Sn2SSe2Te [P3m1, trigonal], cell parameters taken from Mo2SSe2Te by PBE+D3(BJ) => mean nearest-neighbor separation 2.695 angstrom, ⟨d_NN⟩ (Sn site, 6-fold coordination) 2.818 angstrom
Cd7SeSTe5 [Cm, monoclinic], cell parameters taken from Hg7SeSTe5 by r2SCAN meta-GGA => mean nearest-neighbor separation 2.733 angstrom, ⟨d_NN⟩ (Cd site, 4-fold coordination) 2.788 angstrom
SnSiO4 [P2], on the lattice of TiSiO4 by DFT (PBEsol) => mean nearest-neighbor separation 1.721 angstrom, ⟨d_NN⟩ (Sn site, 4-fold coordination) 1.935 angstrom
Mg3Se2S [Cmc21, orthorhombic], (010) biaxial strain, ε_∥ = +1.5%, ε_⊥ = 0 by DFT (PBEsol) => mean nearest-neighbor separation 2.511 angstrom, shortest S–X distance (X in the first shell) 2.470 angstrom, longest S–X distance (X = first-shell neighbor) 2.481 angstrom
MnCoB2 [Pmn21, orthorhombic], +2.4% strain along the [001] axis, no transverse cell relaxation by DFT (PBE) => mean nearest-neighbor separation 1.978 angstrom, shortest B–X distance (X in the first shell) 1.824 angstrom, longest B–X distance (X = first-shell neighbor) 1.824 angstrom
titanium trichloride, 2D sheet by DFT (PBE) => mean nearest-neighbor separation 2.427 angstrom, separation of the outermost nuclei along the surface normal 2.819 angstrom, ⟨d_NN⟩ (Ti site, 6-fold coordination) 2.427 angstrom
Rb4HCl3 [P4/mmm, tetragonal], (100) biaxial strain, ε_∥ = -1.5%, ε_⊥ = 0 by DFT (PBEsol) => mean nearest-neighbor separation 3.107 angstrom, shortest H–X distance (X in the first shell) 3.026 angstrom, longest H–X distance (X = first-shell neighbor) 3.206 angstrom
W2Mo2S7Se, 2D sheet, under an in-plane biaxial strain of +1% by DFT (PBE) => mean nearest-neighbor separation 2.431 angstrom, separation of the outermost nuclei along the surface normal 3.318 angstrom, shortest Mo–X distance (X in the first shell) 2.419 angstrom, longest Mo–X distance (X = first-shell neighbor) 2.542 angstrom
Al5InN4As2 [Cm, monoclinic], +2.4% strain along the [001] axis, no transverse cell relaxation by DFT (PBEsol) => mean nearest-neighbor separation 2.039 angstrom, shortest In–X distance (X in the first shell) 2.146 angstrom, longest In–X distance (X = first-shell neighbor) 2.184 angstrom
Be12Fe [I4/mmm], on the lattice of Be12Ti by DFT (PBE) => mean nearest-neighbor separation 2.177 angstrom, ⟨d_NN⟩ (Fe site, 20-fold coordination) 2.662 angstrom
La2YLuO6 [Pm, monoclinic], +3% strain along the [100] axis, no transverse cell relaxation by DFT (PBE) => mean nearest-neighbor separation 2.273 angstrom, shortest Lu–X distance (X in the first shell) 2.178 angstrom, longest Lu–X distance (X = first-shell neighbor) 2.396 angstrom
MoNi [R-3m, rhombohedral], cell parameters taken from MoCu by DFT (PBEsol) => mean nearest-neighbor separation 2.641 angstrom, ⟨d_NN⟩ (Ni site, 12-fold coordination) 2.682 angstrom
In4PAs3 [Cmm2], +3.6% biaxial strain in the (100) plane, other dimensions held by DFT (PBE) => mean nearest-neighbor separation 2.687 angstrom, shortest As–X distance (X in the first shell) 2.714 angstrom, longest As–X distance (X = first-shell neighbor) 2.756 angstrom
LaAuO2 [R-3m, rhombohedral] by DFT (PBE) (remark: doubtful) => mean nearest-neighbor separation 2.144 angstrom, lattice parameter c 18.11 angstrom, ⟨d_NN⟩ (Au site, 2-fold coordination) 2.041 angstrom
Pd2In3 [P-3m1, trigonal], cell parameters taken from Ni2In3 by DFT (PBE) => mean nearest-neighbor separation 2.655 angstrom, ⟨d_NN⟩ (Pd site, 11-fold coordination) 2.806 angstrom
Ga3AsSb2 [I-4m2, tetragonal], cell parameters taken from Al3AsSb2 by r2SCAN meta-GGA => mean nearest-neighbor separation 2.587 angstrom, ⟨d_NN⟩ (Ga site, 4-fold coordination) 2.606 angstrom
PtNiAl2 [Pmn21], -3% biaxial strain in the (100) plane, other dimensions held by DFT (PBEsol) => mean nearest-neighbor separation 2.434 angstrom, shortest Pt–X distance (X in the first shell) 2.464 angstrom, longest Pt–X distance (X = first-shell neighbor) 2.692 angstrom
Cu2InGaSe4 [I-4], +4.5% shear strain between [001] and [100] by DFT (PBEsol) => mean nearest-neighbor separation 2.423 angstrom, shortest Ga–X distance (X in the first shell) 2.442 angstrom, longest Ga–X distance (X = first-shell neighbor) 2.467 angstrom
perovskite gadolinium scandate, (001) biaxial strain, ε_∥ = -1.5%, ε_⊥ = 0 by DFT (PBE) => mean nearest-neighbor separation 2.125 angstrom, shortest Sc–X distance (X in the first shell) 2.086 angstrom, longest Sc–X distance (X = first-shell neighbor) 2.110 angstrom
TiWO5 [Pmn21], +0.75% shear strain between [010] and [100] by r2SCAN meta-GGA => mean nearest-neighbor separation 1.809 angstrom, shortest Ti–X distance (X in the first shell) 1.704 angstrom, longest Ti–X distance (X = first-shell neighbor) 1.704 angstrom
HfTa5C6 [C2/m], +0.75% shear strain between [010] and [001] by DFT (PBE) => mean nearest-neighbor separation 2.236 angstrom, shortest Hf–X distance (X in the first shell) 2.278 angstrom, longest Hf–X distance (X = first-shell neighbor) 2.288 angstrom
Bi2RuFeO6 [R3, rhombohedral], +3.6% strain along the [0001] axis, no transverse cell relaxation by DFT (PBEsol) => mean nearest-neighbor separation 2.073 angstrom, shortest Ru–X distance (X in the first shell) 2.031 angstrom, longest Ru–X distance (X = first-shell neighbor) 2.036 angstrom
α-cesium tin iodide [Pm-3m, cubic], +2% strain along the [001] axis, no transverse cell relaxation by r2SCAN meta-GGA => mean nearest-neighbor separation 3.393 angstrom, shortest Sn–X distance (X in the first shell) 3.122 angstrom, longest Sn–X distance (X = first-shell neighbor) 3.184 angstrom
Fe3PbSn [R-3m, rhombohedral], +3.6% shear deformation between [0001] and [1-100] by DFT (PBE) => mean nearest-neighbor separation 2.604 angstrom, shortest Fe–X distance (X in the first shell) 2.510 angstrom, longest Fe–X distance (X = first-shell neighbor) 2.911 angstrom
hexagonal tungsten disilicide, (10-10) biaxial strain, ε_∥ = +2.25%, ε_⊥ = 0 by r2SCAN meta-GGA => mean nearest-neighbor separation 2.609 angstrom, shortest W–X distance (X in the first shell) 2.619 angstrom, longest W–X distance (X = first-shell neighbor) 2.715 angstrom
Sn4S7Se [R3m], +1.5% uniaxial strain along [1-100], other dimensions held by DFT (PBE) => mean nearest-neighbor separation 2.615 angstrom, shortest Sn–X distance (X in the first shell) 2.599 angstrom, longest Sn–X distance (X = first-shell neighbor) 2.738 angstrom
w-aluminum nitride, +2.4% strain along the [11-20] axis, no transverse cell relaxation by DFT (PBEsol) => mean nearest-neighbor separation 1.904 angstrom, shortest N–X distance (X in the first shell) 1.904 angstrom, longest N–X distance (X = first-shell neighbor) 1.914 angstrom
HfSSe, 2D sheet by DFT (PBEsol) => mean nearest-neighbor separation 2.574 angstrom, separation of the outermost nuclei along the surface normal 3.018 angstrom, lattice parameter a 3.656 angstrom, ⟨d_NN⟩ (Hf site, 6-fold coordination) 2.596 angstrom
ScYAl2N4 [P2/m, monoclinic], cell parameters taken from ScInAl2N4 by DFT (PBEsol) => mean nearest-neighbor separation 2.105 angstrom, ⟨d_NN⟩ (Y site, 6-fold coordination) 2.270 angstrom
Al3B2P2As3 [R3m, rhombohedral], (11-20) biaxial strain, ε_∥ = -3%, ε_⊥ = 0 by DFT (PBE) => mean nearest-neighbor separation 2.150 angstrom, shortest As–X distance (X in the first shell) 2.048 angstrom, longest As–X distance (X = first-shell neighbor) 2.413 angstrom
Sc2GaIn3N6 [Cm, monoclinic], (100) biaxial strain, ε_∥ = -3%, ε_⊥ = 0 by DFT (PBEsol) => mean nearest-neighbor separation 2.184 angstrom, shortest In–X distance (X in the first shell) 2.193 angstrom, longest In–X distance (X = first-shell neighbor) 2.408 angstrom
Ni2GeSi [Pmn21, orthorhombic], (001) biaxial strain, ε_∥ = +2%, ε_⊥ = 0 by DFT (PBEsol) => mean nearest-neighbor separation 2.318 angstrom, shortest Ge–X distance (X in the first shell) 2.362 angstrom, longest Ge–X distance (X = first-shell neighbor) 2.814 angstrom